First-principles data

Calculations on a neutral Pb vacancy (next to 6 S) in Pb3S2Se (P4/mmm) (24-atom cell) with mBEEF yield a calculated maximum gap around the Fermi energy of 0.890 eV and a calculated energy gap between occupied and unoccupied states of 0.000 eV.